Computed values

## amorphous multicomponent oxide with In, Ga and Zn cations in a mole ratio of 4:1:1, Zn atom (bonded to 4 O; 3.92 Å from the defect) at an O vacancy holding one H (charge +1; as H on metal; the missing O was bonded to 3 In; nearest metals In at 2.1 Å, In at 2.3 Å, In at 2.5 Å, In at 3.1 Å and In at 3.2 Å)
r²SCAN results
remark: not checked against measurements; a learned potential made the glass; without the cell's charged background, about 0.2 eV higher per unit of positive charge; with the core hole its sign may differ
initial-state zinc 1s core-electron binding energy minus its mean value in the film without defects: 0.14 eV
initial-state contribution to the Zn 1s binding energy shift, referenced to the same atom with no defect present: 0.08 eV

## non-crystalline In-Zn oxide of metal composition In:Zn = 1:2, Zn atom (bonded to 4 O; 3.98 Å from the defect) at an O vacancy holding one H (charge +1; as H on metal; the missing O was bonded to 1 In and 3 Zn; nearest metals Zn at 1.9 Å, Zn at 1.9 Å, In at 2.4 Å, Zn at 2.8 Å and In at 3.0 Å)
r²SCAN results
remark: not checked against measurements; a learned potential made the glass; includes a lasting rearrangement of the glass; without the cell's charged background, about 0.2 eV higher per unit of positive charge; with the core hole its sign may differ
initial-state zinc 1s core-electron binding energy minus its mean value in the film without defects: 0.33 eV
initial-state contribution to the Zn 1s binding energy shift, referenced to the same atom with no defect present: -0.12 eV

## amorphous In-Zn oxide (In:Zn = 1:1), Zn atom (bonded to 5 O; 3.72 Å from the defect) at an O vacancy (charge +2; the missing O was bonded to 3 In and 1 Zn; nearest metals In at 2.0 Å, Zn at 2.2 Å, In at 2.4 Å, In at 2.5 Å and In at 3.5 Å)
r²SCAN results
remark: not checked against measurements; a learned potential made the glass; without the cell's charged background, about 0.2 eV higher per unit of positive charge; with the core hole its sign may differ
initial-state zinc 1s core-electron binding energy minus its mean value in the film without defects: 0.28 eV
initial-state contribution to the Zn 1s binding energy shift, referenced to the same atom with no defect present: -0.05 eV

## amorphous multicomponent oxide with In, Ga and Zn cations in a mole ratio of 2:1:1, Zn atom (bonded to 4 O; 3.65 Å from the defect) at an O vacancy (charge 0; the missing O was bonded to 2 In, 1 Ga and 1 Zn; nearest metals Ga at 2.2 Å, Zn at 2.2 Å, In at 2.3 Å, In at 2.6 Å and In at 3.0 Å)
r²SCAN results
remark: not checked against measurements; a learned potential made the glass; includes a lasting rearrangement of the glass; with the core hole its sign may differ
initial-state zinc 1s core-electron binding energy minus its mean value in the film without defects: 0.84 eV
initial-state contribution to the Zn 1s binding energy shift, referenced to the same atom with no defect present: 0.69 eV

## amorphous multicomponent oxide with In, Ga and Zn cations in a mole ratio of 3:2:1, Zn atom (bonded to 4 O; 3.90 Å from the defect) at interstitial H (charge -1; as a hydroxyl; nearest metals Ga at 2.4 Å, In at 2.7 Å, Ga at 2.8 Å, Ga at 3.0 Å and Ga at 3.0 Å)
r²SCAN results
remark: not checked against measurements; a learned potential made the glass; metals trap two of the electrons, and in HSE06 such forms are almost never as stable as charge +1; without the cell's charged background, about 0.2 eV higher per unit of positive charge; with the core hole its sign may differ
initial-state zinc 1s core-electron binding energy minus its mean value in the film without defects: 0.18 eV
initial-state contribution to the Zn 1s binding energy shift, referenced to the same atom with no defect present: 0.06 eV

## amorphous multicomponent oxide with In, Ga and Zn cations in a mole ratio of 2:1:2, Zn atom (bonded to 5 O; 3.86 Å from the defect) at an O vacancy holding one H (charge -1; as H on metal; the missing O was bonded to 1 In, 1 Ga and 1 Zn; nearest metals Ga at 1.8 Å, Zn at 1.9 Å, Zn at 2.5 Å, In at 2.7 Å and Ga at 3.6 Å)
r²SCAN results
remark: not checked against measurements; a learned potential made the glass; it may ionize in a larger cell; metals trap two of the electrons, and in HSE06 such forms are almost never as stable as charge +1; without the cell's charged background, about 0.2 eV higher per unit of positive charge; with the core hole its sign may differ
initial-state zinc 1s core-electron binding energy minus its mean value in the film without defects: -0.15 eV
initial-state contribution to the Zn 1s binding energy shift, referenced to the same atom with no defect present: -0.07 eV

## amorphous multicomponent oxide with In, Ga and Zn cations in a mole ratio of 1:3:6, Zn atom (bonded to 4 O; 3.88 Å from the defect) at an O vacancy (charge 0; the missing O was bonded to 2 Ga and 2 Zn; nearest metals Ga at 1.5 Å, Zn at 1.6 Å, Zn at 2.3 Å, Ga at 2.7 Å and Ga at 3.5 Å)
r²SCAN results
remark: not checked against measurements; a learned potential made the glass; with the core hole its sign may differ
initial-state zinc 1s core-electron binding energy minus its mean value in the film without defects: 0.14 eV
initial-state contribution to the Zn 1s binding energy shift, referenced to the same atom with no defect present: -0.08 eV

## amorphous In-Ga-Zn oxide (In:Ga:Zn = 1:1:4), Zn atom (bonded to 4 O; 3.73 Å from the defect) at interstitial H (charge -1; as a hydroxyl; nearest metals Zn at 2.3 Å, Zn at 2.5 Å, Zn at 2.5 Å, Zn at 2.6 Å and Ga at 2.9 Å)
r²SCAN results
remark: not checked against measurements; a learned potential made the glass; it may ionize in a larger cell; metals trap two of the electrons, and in HSE06 such forms are almost never as stable as charge +1; includes a lasting rearrangement of the glass; without the cell's charged background, about 0.2 eV higher per unit of positive charge; with the core hole its sign may differ
initial-state zinc 1s core-electron binding energy minus its mean value in the film without defects: -0.14 eV
initial-state contribution to the Zn 1s binding energy shift, referenced to the same atom with no defect present: -0.02 eV

## amorphous Ga-Zn oxide (Ga:Zn = 1:2), Zn atom (bonded to 4 O; 3.07 Å from the defect) at an O vacancy holding one H (charge +1; as H on metal; the missing O was bonded to 4 Zn; nearest metals Zn at 1.7 Å, Zn at 2.0 Å, Zn at 2.2 Å, Zn at 2.7 Å and Zn at 3.2 Å)
r²SCAN results
remark: not checked against measurements; a learned potential made the glass; without the cell's charged background, about 0.2 eV higher per unit of positive charge; with the core hole its sign may differ
initial-state zinc 1s core-electron binding energy minus its mean value in the film without defects: 0.02 eV
initial-state contribution to the Zn 1s binding energy shift, referenced to the same atom with no defect present: -0.05 eV

## non-crystalline In-Zn oxide of metal composition In:Zn = 1:3, Zn atom (bonded to 4 O; 3.90 Å from the defect) (the higher in shift of 2 such) at an O vacancy with one H 3.5 Å away (charge -1; as H on metal; the missing O was bonded to 1 In and 3 Zn; the metals nearest to the vacant site are Zn at 1.5 Å, Zn at 2.0 Å, Zn at 2.1 Å, In at 2.1 Å and In at 3.5 Å)
r²SCAN results
remark: not checked against measurements; a learned potential made the glass; it may ionize in a larger cell; metals trap two of the electrons, and in HSE06 such forms are almost never as stable as charge +1; without the cell's charged background, about 0.2 eV higher per unit of positive charge; with the core hole its sign may differ
initial-state zinc 1s core-electron binding energy minus its mean value in the film without defects: 0.23 eV
initial-state contribution to the Zn 1s binding energy shift, referenced to the same atom with no defect present: -0.09 eV

## amorphous Ga-Zn oxide (Ga:Zn = 1:5), Zn atom (bonded to 4 O; 3.76 Å from the defect) at an O vacancy (charge +2; the missing O was bonded to 1 Ga and 2 Zn; nearest metals Ga at 1.8 Å, Zn at 2.1 Å, Zn at 2.5 Å, Zn at 3.2 Å and Zn at 3.6 Å)
r²SCAN results
remark: not checked against measurements; a learned potential made the glass; without the cell's charged background, about 0.2 eV higher per unit of positive charge; with the core hole its sign may differ
initial-state zinc 1s core-electron binding energy minus its mean value in the film without defects: -0.02 eV
initial-state contribution to the Zn 1s binding energy shift, referenced to the same atom with no defect present: 0.00 eV

## amorphous In-Zn oxide (In:Zn = 1:5), Zn atom (bonded to 4 O; 3.04 Å from the defect) at interstitial H (charge -1; as a hydroxyl; nearest metals Zn at 2.3 Å, Zn at 2.5 Å, Zn at 2.5 Å, Zn at 2.5 Å and In at 2.8 Å)
r²SCAN results
remark: not checked against measurements; a learned potential made the glass; it may ionize in a larger cell; metals trap two of the electrons, and in HSE06 such forms are almost never as stable as charge +1; includes a lasting rearrangement of the glass; without the cell's charged background, about 0.2 eV higher per unit of positive charge; with the core hole its sign may differ
initial-state zinc 1s core-electron binding energy minus its mean value in the film without defects: -0.24 eV
initial-state contribution to the Zn 1s binding energy shift, referenced to the same atom with no defect present: -0.16 eV

## amorphous multicomponent oxide with In, Ga and Zn cations in a mole ratio of 2:1:3, Zn atom (bonded to 4 O; 3.88 Å from the defect) at an O vacancy (charge 0; the missing O was bonded to 1 Ga and 2 Zn; nearest metals Ga at 1.4 Å, Zn at 1.5 Å, Zn at 2.1 Å, Zn at 3.1 Å and In at 3.5 Å)
r²SCAN results
remark: not checked against measurements; a learned potential made the glass; with the core hole its sign may differ
initial-state zinc 1s core-electron binding energy minus its mean value in the film without defects: -0.35 eV
initial-state contribution to the Zn 1s binding energy shift, referenced to the same atom with no defect present: 0.01 eV

## amorphous multicomponent oxide with In, Ga and Zn cations in a mole ratio of 1:3:2, Zn atom (bonded to 4 O; 2.43 Å from the defect) at interstitial H (charge -1; as a hydroxyl; nearest metals Ga at 2.3 Å, Zn at 2.4 Å, Zn at 2.7 Å, In at 2.8 Å and Ga at 2.8 Å)
r²SCAN results
remark: not checked against measurements; a learned potential made the glass; metals trap two of the electrons, and in HSE06 such forms are almost never as stable as charge +1; includes a lasting rearrangement of the glass; without the cell's charged background, about 0.2 eV higher per unit of positive charge; with the core hole its sign may differ
initial-state zinc 1s core-electron binding energy minus its mean value in the film without defects: 0.73 eV
initial-state contribution to the Zn 1s binding energy shift, referenced to the same atom with no defect present: 0.71 eV

## non-crystalline Ga-Zn oxide of metal composition Ga:Zn = 2:1, Zn atom (bonded to 4 O; 2.46 Å from the defect) at an O vacancy holding two H (charge +2; as one H on metal and a hydroxyl; the missing O was bonded to 2 Ga and 2 Zn; nearest metals Ga at 1.7 Å, Ga at 2.3 Å, Zn at 2.4 Å, Zn at 2.5 Å and Ga at 3.5 Å)
r²SCAN results
remark: not checked against measurements; a learned potential made the glass; without the cell's charged background, about 0.2 eV higher per unit of positive charge; with the core hole its sign may differ
initial-state zinc 1s core-electron binding energy minus its mean value in the film without defects: 0.36 eV
initial-state contribution to the Zn 1s binding energy shift, referenced to the same atom with no defect present: 0.62 eV

## amorphous In-Ga-Zn oxide (In:Ga:Zn = 5:1:6), Zn atom (bonded to 4 O; 2.57 Å from the defect) at interstitial H (charge -1; as a hydroxyl; nearest metals Zn at 2.5 Å, Zn at 2.6 Å, Ga at 2.7 Å, In at 2.7 Å and In at 2.8 Å)
r²SCAN results
remark: not checked against measurements; a learned potential made the glass; it may ionize in a larger cell; metals trap two of the electrons, and in HSE06 such forms are almost never as stable as charge +1; includes a lasting rearrangement of the glass; without the cell's charged background, about 0.2 eV higher per unit of positive charge; with the core hole its sign may differ
initial-state zinc 1s core-electron binding energy minus its mean value in the film without defects: 0.05 eV
initial-state contribution to the Zn 1s binding energy shift, referenced to the same atom with no defect present: 0.20 eV